Simulation summary

the gas-phase dissociative ionization e⁻ + SiMe(OSiH3) → Si(OSiH3) + CH3⁺ + 2 e⁻ was studied in ωB97M-V//ωB97X-D3(BJ) (remark: not checked against measurements), where its minimum energy thermochemically required for the reaction at 0 K equals 12.97 eV.
a (111)-stacked superlattice of perovskite-structured SrTiO3 and SrHfO3 (cation planes per layer: 1/1, cell: stress-free, space group: P21/c, axes: pseudocubic a ≤ b ≤ c, T: 0 K, single domain, constant strain) was studied in r²SCAN+rVV10 with PBEsol's Born charges and ε∞ (remark: this method missed its lab check; omits the quantum motion that keeps real SrTiO3 non-polar), where its out-of-plane dielectric constant between fields of ±1 MV/cm equals 47.8, its change in cross-plane polarization from 0 to 1 MV/cm equals 4.14 μC/cm2 and its energy storage density at 1 MV/cm perpendicular to the layers equals 2.07 J/cm³.
Within PBE0-D3(BJ)//ωB97X-D3(BJ), the reaction WOF4(g) + e⁻ → WF4(g) + O⁻(g) (remark: not checked against measurements) is found to have a minimum energy thermochemically required for the reaction at 0 K of 5.74 eV.
Within RPBE ΔSCF on r²SCAN+rVV10 geometries, a surface Co atom (bonded to 9 Co, and to C of the adsorbate; 0.1 Å above the adsorbate-free surface's top heavy atom; one of 6 alike) beside reacted AlMe3 (split into CH3Al (on Co) and 2 × CH3 (on Co)) on clean (0001) surface of cobalt (coverage 1.19 × 10¹⁴ cm⁻²) (remark: its lab check passed, but had no case like this; other products may be lower; about the mean of a spin-split line) is found to have a Co 2p3/2 CLS relative to the substrate component of -0.10 eV.
B-substituted GaN in the zinc blende structure, with a B cation site fraction of 8.33% (σ = 0, single SQS configuration, Ga44B4N48) was studied in HSE06 on r²SCAN+rVV10 geometries (remark: not checked against measurements), where its VBO vs. wurtzite phase, anion-site alignment equals 0.01 eV and its conduction band minimum relative to that of the wurtzite phase, anion-aligned equals -0.17 eV.
the gas-phase reaction MoO2(Me-amd)2 → MoO2(Me-amd) + Me-amd (Me-amd: N,N'-dimethylacetamidinato) was studied in a collision-limit estimate on CCSD(T)//PBE0-D3(BJ) (remark: not checked against measurements; the program warned about an electronic state), where its common logarithm of an upper bound on the high-pressure-limit rate constant in s⁻¹ at 200 °C equals -13.5, its common logarithm of an upper bound on the high-pressure-limit rate constant in s⁻¹ at 300 °C equals -7.5 and its common logarithm of an upper bound on the high-pressure-limit rate constant in s⁻¹ at 400 °C equals -3.3.
the aqueous cleavage of the In-As bond of In(OH)2(H2O)-AsH2 (a cluster model of InAs) by water (3 further explicit waters, in pure water, hydrolysis) was studied in r²SCAN-D4/SMD//B3LYP-D4 (remark: this method missed its lab check; the metal has fewer neighbors than in many solids, so may react far more easily than its film; the metal may hold too few waters; ωB97M-V's barriers on metals are below measured ones), where its effective activation Gibbs energy at 25 °C (maximum rise above the lowest preceding minimum, reactants included) equals 88.5 kJ mol⁻¹ and its log10(k_Eyring/s⁻¹) per bond at 25 °C in pure water equals -2.7.
Within rev-vdW-DF2, gaseous Zn2C16H28O8, the dimer of Zn(C4H7O2)2 (C4H7O2 has SMILES CC(C)C(=O)[O-]) (from the crystal with space group P21, 4 formula units per primitive cell) is found to have a dipole moment of 0.89 D.